First-principles data

Calculations on monoclinic ordered Hf0.5Ti0.5Br4 (P2) with PET-MAD-S 1.6+D3(BJ) (machine-learned potential) yield an energy of formation of -1.68 eV per atom.
With PBE, we obtain for trigonal ordered In0.5Sc0.5N (P3m1) (at 6 GPa) a lowest optical phonon at the zone centre (negative if imaginary) of 120.6 cm⁻¹ and a mean electronic relative permittivity of 6.802.
Calculations on hexagonal Co3N (cobalt nitride) (P6_322) with AM05 yield a net moment of 0.72 μB per atom.
Calculations on rhombohedral Ag1 As1 O3 (R3m) with PBEsol (remark: doubtful) yield a lattice constant c of 7.561 Å.
Calculations on trigonal MoVS4 (molybdenum vanadium sulfide) (P-3m1) with PBE+D3(BJ) yield a lattice constant a of 3.147 Å, a lattice constant c of 23.65 Å, a density of 4.507 g/cm³ and a mean distance to the nearest neighbour of 2.372 Å.
Calculations on rhombohedral Ru2CoPtSi8 (ruthenium cobalt platinum silicide) (R-3m) with SevenNet-0 (machine-learned potential) yield a lowest optical phonon at the zone centre (negative if imaginary) of -35.61 cm⁻¹.
Calculations on orthorhombic La2TiO5 (lanthanum titanium oxide) (Pnma) (+0.8% uniaxial strain along [100]) with PET-OMat-S+D3(BJ) (machine-learned potential) yield an energy relative to the unstrained cell of 0.345 meV/atom and a uniaxial stress, positive in tension of 0.893 GPa.
Calculations on PbNbO3 (Pm-3m) with r2SCAN (remark: doubtful: it includes the strain energy of another functional's geometry) yield an energy of formation of -2.13 eV per atom.
Calculations on monoclinic Co2Ag2Al3 intermetallic (Cm) with PBE yield a lattice constant a of 11.47 Å, a lattice constant b of 2.849 Å, a lattice constant c of 6.810 Å, a density of 6.681 g/cm³, a mean distance to the nearest neighbour of 2.486 Å and a β of the conventional cell of 112.2 °.
With r²SCAN+rVV10, we obtain for cubic LiMgAuSn intermetallic (F-43m) a calculated band gap of 0.00 eV.
With HSE06@PBE, we obtain for monoclinic MgSnZn2O4 (magnesium tin zinc oxide) (C2/m) (at 12 GPa) a calculated band gap of 0.89 eV.
With PBEsol, we obtain for hexagonal ordered Mg0.5Zn0.5O (P-6m2) a static permittivity of 11.4.
With PBEsol, we obtain for monoclinic Mo1 Se1 Te1 (Pm) (remark: doubtful: it includes the strain energy of another functional's geometry) an energy of formation of -0.49 eV per atom.
With rigid-ion Morse (force field), we obtain for monoclinic ScAl3O6 (scandium aluminum oxide) (Cm) (+0.5% biaxial strain in the (100) plane) a volume of 9.9 Å³ per atom.
With PET-OMAD-S (machine-learned potential), we obtain for a two-dimensional crystal of SnSe (tin selenide) a mean in-plane Young's modulus of the sheet of 37.27 N/m.
With PBEsol, we obtain for monoclinic Ti3VO8 (titanium vanadium oxide) (Cm) (-1% biaxial strain in the (001) plane) a volume of 11.5 Å³ per atom.